Computed values

Q: What does B3LYP give for ordered Mg0.0625Cd0.9375Se in No. 229?
A: The ρ is 6.41 g/cm^3 and the formation energy with respect to competing phases is 235 meV/atom.

Q: What does r2SCAN meta-GGA give for Hg1 Pd3 (111) in No. 139?
A: The work function Φ is 4.8 eV.

Task: estimate the the study of doping limits (r2SCAN, against HSE06's band edges) result for chalcopyrite zinc silicon phosphide.
Answer: E_CBM − E_pin for n-type doping -0.05 eV, p-type doping limit relative to the valence band maximum -0.06 eV and larger of the doping-limit offsets E_C − E_lim(n) and E_lim(p) − E_V -0.05 eV

Task: estimate the r2SCAN+rVV10 result for Ni1 S4 Ta2 in No. 164.
Answer: energy barrier for interlayer sliding 1.81 meV/Å^2 and interlayer sliding barrier (at the harder gap if there are two) 1.81 meV/Å^2

Q: What does TASK give for La3 O6 Y1 in No. 148?
A: The TASK-calculated energy separation between the lowest direct gap and the fundamental gap is 0.02 eV.

Task: estimate the HSE06 hybrid DFT result for antifluorite potassium oxide in No. 225.
Answer: formation energy from the elements -1.0 eV/atom
When it is measured, the formation enthalpy is -86.4 kcal/mol (anti-fluorite, 298 K).

Q: What does r2SCAN meta-GGA give for Ba1 Mg2 Sb2 in No. 164?
A: The ρ is 4.38 g/cm^3, the formation energy with respect to competing phases is -112 meV/atom and the cohesive energy (E_coh) is 3.08 eV/atom.
In experiments on Ba1 Mg2 Sb2 (P-3m1), the density is 4.47 g/cm³ (Al2CaSi2 type, X-ray density).

Q: What does r2SCAN meta-GGA give for As2 Ba1 Ca2 O8 in No. 148?
A: The volume per atom is 14 A^3/atom.

Task: estimate the r2SCAN meta-GGA result for Mo2 Ni1 P1 (100) in No. 11 (no spin).
Answer: surface formation energy 2.1 J/m²

Q: What does r2SCAN meta-GGA give for Ba8Ta7O24 in P3m1 (remark: with most of the surface rearranged)?
A: The crystal elongation from the Wulff construction is 1, the flatness of the equilibrium crystal habit is 1.66, the dominant facet family's share of the equilibrium crystal shape (ECS) area is 47 %, the weighted surface energy of the Wulff shape is 0.80 J/m², the formation energy ΔE_f for a 5 nm crystallite is -3.115 eV/atom and the equilibrium morphology sphericity is 0.84.

Q: What does DFT-LDA give for Cd1 W31 in No. 225?
A: The formation energy from the elements is 0.1 eV/atom.

Q: What does an optimally tuned hybrid (PBE-based) give for Y2ZrO5 in Cmc21?
A: The tuned fraction of short-range exact exchange is 27.6 % and the mean-square spread of the Wannier orbital chosen for optimal tuning is 1.20 Å².

Q: What does DD-r2SCANH with spin-orbit coupling give for Al2 O7 Sn2 in No. 15?
A: The E_g^dir − E_g (DD-r2SCANH) is 0.00 eV.

Q: What does r2SCAN meta-GGA give for Eu1 Os2 P2 in No. 139?
A: The ρ is 11.18 g/cm^3, the formation energy with respect to competing phases is 8 meV/atom, the cohesive energy (E_coh) is 5.83 eV/atom and the D(E_F) is 0.47 per eV per atom.

Q: What does r2SCAN meta-GGA give for Al4 Fe3 Mn2 in No. 139 (no spin)?
A: The formation energy from the elements is 0.0 eV/atom.

Task: estimate the r2SCAN meta-GGA result for Ca3Cu4 in Cmcm.
Answer: formation energy from the elements -0.1 eV/atom